First-principles data

Formula & Case & Functional & Remark & C33 at fixed internal atomic coordinates [GPa] \\
\hline
polar orthorhombic (Pca21) ZrO2 with Tm on 18.8% of the cation sites and compensating vacancies on 4.69% of the O sites & stress-free, one quasi-random Zr26Tm6O61 cell, single domain, axis 1 the long one and 3 along the polarization as counted from fluorite & r2SCAN+rVV10 & the polar phase is strongly distorted & 423 \\
polar orthorhombic (Pca21) Hf0.5Zr0.5O2 with Ge on 6.25% of the cation sites & (001) film at -3% biaxial strain, one quasi-random Hf15Zr15Ge2O64 cell, single domain, axis 1 the long one and 3 along the polarization as counted from fluorite & r2SCAN+rVV10 & - & 448 \\